Formula; Space group; System; Method; Result; experiment
SiP; No. 58; -; r2SCAN0; "strong-absorption onset (α = 10 μm⁻¹) 2.952 eV; reflectance at 589 nm 29.17 %; real part of the complex refractive index at 589 nm 3.349; optical constant k at λ = 589 nm 0.000; real part of the complex refractive index at 193 nm 2.744; optical constant k at λ = 193 nm 2.746"; -
SiO₂; No. 1; substitutional Be on the Si site (site 2 of 4), on 1 of 8 sublattice sites; GGA-PBEsol; "strong-absorption onset (α = 10 μm⁻¹) 7.719 eV; reflectance at 589 nm 2.600 %; real part of the complex refractive index at 589 nm 1.306; optical constant k at λ = 589 nm 0.214; real part of the complex refractive index at 193 nm 1.593; optical constant k at λ = 193 nm 0.012"; -
Zn2SnSeS3; Cm; -; HSE; "strong-absorption onset (α = 10 μm⁻¹) 3.436 eV; reflectance at 589 nm 19.14 %; real part of the complex refractive index at 589 nm 2.555; optical constant k at λ = 589 nm 0.015; real part of the complex refractive index at 193 nm 2.822; optical constant k at λ = 193 nm 1.779"; -
ramsdellite TiO₂; -; -; TASK; "strong-absorption onset (α = 10 μm⁻¹) 3.800 eV; reflectance at 589 nm 17.18 %; real part of the complex refractive index at 589 nm 2.416; optical constant k at λ = 589 nm 0.000; real part of the complex refractive index at 193 nm 2.034; optical constant k at λ = 193 nm 1.095"; TiO2 (anatase, I41/amd): refractive index = 2.55 (powder)
ordered In₁.₅Ga₀.₅ScP₃; No. 21; -; GGA-PBEsol; "strong-absorption onset (α = 10 μm⁻¹) 2.106 eV; reflectance at 589 nm 41.52 %; real part of the complex refractive index at 589 nm 4.574; optical constant k at λ = 589 nm 0.463; real part of the complex refractive index at 193 nm 1.560; optical constant k at λ = 193 nm 2.066"; -
Li2SiS3; Imm2; -; HSE; "strong-absorption onset (α = 10 μm⁻¹) 5.154 eV; reflectance at 589 nm 14.06 %; real part of the complex refractive index at 589 nm 2.200; optical constant k at λ = 589 nm 0.000; real part of the complex refractive index at 193 nm 3.093; optical constant k at λ = 193 nm 1.581"; -
Al₂InGa₃PAs₅; No. 146; -; GGA-PBEsol; "strong-absorption onset (α = 10 μm⁻¹) 2.018 eV; reflectance at 589 nm 38.39 %; real part of the complex refractive index at 589 nm 4.177; optical constant k at λ = 589 nm 0.564; real part of the complex refractive index at 193 nm 1.068; optical constant k at λ = 193 nm 2.564"; -
ordered MgSb₀.₅As₁.₅; No. 36; -; HSE; "strong-absorption onset (α = 10 μm⁻¹) 1.740 eV; reflectance at 589 nm 34.18 %; real part of the complex refractive index at 589 nm 3.403; optical constant k at λ = 589 nm 1.138; real part of the complex refractive index at 193 nm 1.675; optical constant k at λ = 193 nm 2.349"; -
ordered PbSe₀.₃₇₅Te₀.₆₂₅; No. 10; -; LAK; "strong-absorption onset (α = 10 μm⁻¹) 1.750 eV; reflectance at 589 nm 58.09 %; real part of the complex refractive index at 589 nm 6.586; optical constant k at λ = 589 nm 2.304; real part of the complex refractive index at 193 nm 1.022; optical constant k at λ = 193 nm 0.965"; -
chalcopyrite CuGaTe₂; -; -; HSE; "strong-absorption onset (α = 10 μm⁻¹) 2.059 eV; reflectance at 589 nm 38.09 %; real part of the complex refractive index at 589 nm 4.139; optical constant k at λ = 589 nm 0.575; real part of the complex refractive index at 193 nm 1.922; optical constant k at λ = 193 nm 2.081"; refractive index = 3.3 (chalcopyrite)
IrP₂; No. 14; -; LDA; "strong-absorption onset (α = 10 μm⁻¹) 1.846 eV; reflectance at 589 nm 44.13 %; real part of the complex refractive index at 589 nm 4.827; optical constant k at λ = 589 nm 0.779; real part of the complex refractive index at 193 nm 2.128; optical constant k at λ = 193 nm 2.668"; -
cubic SnO₂; No. 205; -; HSE; "strong-absorption onset (α = 10 μm⁻¹) 4.645 eV; reflectance at 589 nm 12.56 %; real part of the complex refractive index at 589 nm 2.098; real part of the complex refractive index at 193 nm 2.298; optical constant k at λ = 193 nm 0.362"; SnO2 (P42/mnm): refractive index = 2.09 (at 589 nm)
Mg₂Pb₃Se₃S₂; No. 44; -; r²SCAN; "strong-absorption onset (α = 10 μm⁻¹) 2.216 eV; reflectance at 589 nm 38.01 %; real part of the complex refractive index at 589 nm 4.189; optical constant k at λ = 589 nm 0.324; real part of the complex refractive index at 193 nm 1.461; optical constant k at λ = 193 nm 1.689"; -
Sc4C3; I-43d; -; GGA-PBEsol; "strong-absorption onset (α = 10 μm⁻¹) 1.204 eV; reflectance at 589 nm 51.15 %; real part of the complex refractive index at 589 nm 4.297; optical constant k at λ = 589 nm 2.670; real part of the complex refractive index at 193 nm 2.025; optical constant k at λ = 193 nm 2.096"; -
FrLi₂AgS₂; No. 12; -; HSE; "strong-absorption onset (α = 10 μm⁻¹) 4.184 eV; reflectance at 589 nm 8.859 %; real part of the complex refractive index at 589 nm 1.847; optical constant k at λ = 589 nm 0.000; real part of the complex refractive index at 193 nm 1.455; optical constant k at λ = 193 nm 1.158"; -
lakargiite (CaZrO₃); -; -; MS0; "strong-absorption onset (α = 10 μm⁻¹) 4.953 eV; reflectance at 589 nm 12.61 %; real part of the complex refractive index at 589 nm 2.101; optical constant k at λ = 589 nm 0.000; real part of the complex refractive index at 193 nm 2.464; optical constant k at λ = 193 nm 1.227"; refractive index = 2.05 (orthorhombic perovskite, at 589 nm, least principal value)
ordered Sn₂HgSeS₀.₅Te₁.₅; No. 6; -; r²SCAN; "strong-absorption onset (α = 10 μm⁻¹) 1.228 eV; reflectance at 589 nm 50.14 %; real part of the complex refractive index at 589 nm 3.954; optical constant k at λ = 589 nm 2.679; real part of the complex refractive index at 193 nm 1.376; optical constant k at λ = 193 nm 1.725"; -
ordered AgBS₀.₅Se₁.₅; No. 1; -; TASK; "strong-absorption onset (α = 10 μm⁻¹) 3.375 eV; reflectance at 589 nm 22.50 %; real part of the complex refractive index at 589 nm 2.804; optical constant k at λ = 589 nm 0.000; real part of the complex refractive index at 193 nm 2.312; optical constant k at λ = 193 nm 1.822"; -
BaSnS3; Pnma; -; HSE; "strong-absorption onset (α = 10 μm⁻¹) 2.906 eV; reflectance at 589 nm 24.47 %; real part of the complex refractive index at 589 nm 2.956; optical constant k at λ = 589 nm 0.064; real part of the complex refractive index at 193 nm 2.735; optical constant k at λ = 193 nm 2.489"; -
RbTl₂NbSe₄; No. 121; -; HLE16; "strong-absorption onset (α = 10 μm⁻¹) 2.307 eV; reflectance at 589 nm 26.37 %; real part of the complex refractive index at 589 nm 3.111; optical constant k at λ = 589 nm 0.019; real part of the complex refractive index at 193 nm 1.308; optical constant k at λ = 193 nm 1.353"; -
CsOsF₆; No. 166; -; r2SCANh; "strong-absorption onset (α = 10 μm⁻¹) 5.884 eV; reflectance at 589 nm 5.215 %; real part of the complex refractive index at 589 nm 1.592; optical constant k at λ = 589 nm 0.000; real part of the complex refractive index at 193 nm 1.165; optical constant k at λ = 193 nm 1.659"; -
Cu₂HgGeTeS₃; No. 8; -; HSE12; "strong-absorption onset (α = 10 μm⁻¹) 2.076 eV; reflectance at 589 nm 29.81 %; real part of the complex refractive index at 589 nm 3.326; optical constant k at λ = 589 nm 0.489; real part of the complex refractive index at 193 nm 2.218; optical constant k at λ = 193 nm 1.728"; -
HP3-SiS₂; -; substitutional Re on the Si site, on 1 of 8 sublattice sites; GGA-PBEsol; "strong-absorption onset (α = 10 μm⁻¹) 2.448 eV; reflectance at 589 nm 25.81 %; real part of the complex refractive index at 589 nm 3.062; optical constant k at λ = 589 nm 0.099; real part of the complex refractive index at 193 nm 2.288; optical constant k at λ = 193 nm 1.970"; -
HfSn2S6; C2/m; -; r2SCAN0; "strong-absorption onset (α = 10 μm⁻¹) 3.618 eV; reflectance at 589 nm 20.37 %; real part of the complex refractive index at 589 nm 2.645; optical constant k at λ = 589 nm 0.000; real part of the complex refractive index at 193 nm 2.678; optical constant k at λ = 193 nm 0.993"; -
BeHg₂PbS₄; No. 111; -; HSE; "strong-absorption onset (α = 10 μm⁻¹) 2.342 eV; reflectance at 589 nm 27.39 %; real part of the complex refractive index at 589 nm 3.194; optical constant k at λ = 589 nm 0.073; real part of the complex refractive index at 193 nm 1.838; optical constant k at λ = 193 nm 1.764"; -
BeCu2GeS4; C2; -; SCAN0; "strong-absorption onset (α = 10 μm⁻¹) 3.642 eV; reflectance at 589 nm 20.03 %; real part of the complex refractive index at 589 nm 2.620; optical constant k at λ = 589 nm 0.000; real part of the complex refractive index at 193 nm 2.652; optical constant k at λ = 193 nm 1.104"; -
Li₂GeS₃; No. 44; -; HSE; "strong-absorption onset (α = 10 μm⁻¹) 4.359 eV; reflectance at 589 nm 15.85 %; real part of the complex refractive index at 589 nm 2.323; optical constant k at λ = 589 nm 0.000; real part of the complex refractive index at 193 nm 2.453; optical constant k at λ = 193 nm 1.164"; -
MgBe₃Ge₄P₈; No. 5; -; evGW@r2SCAN; "strong-absorption onset (α = 10 μm⁻¹) 3.062 eV; reflectance at 589 nm 28.58 %; real part of the complex refractive index at 589 nm 3.297; optical constant k at λ = 589 nm 0.005; real part of the complex refractive index at 193 nm 2.119; optical constant k at λ = 193 nm 2.937"; -
ordered Al₀.₅Ga₃.₅C₃; No. 6; -; HLE16; "strong-absorption onset (α = 10 μm⁻¹) 2.617 eV; reflectance at 589 nm 31.17 %; real part of the complex refractive index at 589 nm 3.521; optical constant k at λ = 589 nm 0.156; real part of the complex refractive index at 193 nm 2.540; optical constant k at λ = 193 nm 2.097"; -
Ca₆SbP₅; No. 157; -; HSE; "strong-absorption onset (α = 10 μm⁻¹) 2.398 eV; reflectance at 589 nm 29.89 %; real part of the complex refractive index at 193 nm 1.372; optical constant k at λ = 193 nm 1.922"; -
Mg2Ga2AlVS6Se2; Cm; -; r²SCAN; "strong-absorption onset (α = 10 μm⁻¹) 3.006 eV; reflectance at 589 nm 17.59 %; real part of the complex refractive index at 589 nm 2.440; optical constant k at λ = 589 nm 0.093; real part of the complex refractive index at 193 nm 2.444; optical constant k at λ = 193 nm 1.405"; -
CaMg₂Al₂N₄; No. 8; -; r²SCAN; "strong-absorption onset (α = 10 μm⁻¹) 4.025 eV; reflectance at 589 nm 15.07 %; real part of the complex refractive index at 589 nm 2.269; optical constant k at λ = 589 nm 0.000; real part of the complex refractive index at 193 nm 2.145; optical constant k at λ = 193 nm 1.178"; -